Calculated properties

At the PBEsol on HSE06 geometries level, a S–Nb defect pair ($\mathrm{S_{O}}$–$\mathrm{Nb_{Hf}}$) in m-HfO$_{2}$ (defect charge -1, spin quantum number 1, O lattice site coordinated to 3 Hf, ⟨d⟩ = 2.08 Å, point symmetry approx. C1) shows a combined contribution of all hafnium atoms to the net spin magnetisation of 0.22 electrons, a combined contribution of all niobium atoms to the net spin magnetisation of 1.26 electrons, a combined contribution of all oxygen atoms to the net spin magnetisation of 0.46 electrons and a combined contribution of all sulfur atoms to the net spin magnetisation of 0.06 electrons.